DFT results

| Formula | Symmetry | Case | Functional | Result |
|---|---|---|---|---|
| MnCo$_3$Al$_2$ | P$\bar{3}$m1 | (0001) face, a half layer of Co termination above Al, Co and Mn | r2SCAN meta-GGA | work function 4.30 eV |
| columbite-(Fe) (FeNb$_2$O$_6$) | - | iron vacancy hopping, ion charge: 2, path: the easiest | r2SCAN+U on a learned potential's paths | migration barrier 1.35 eV |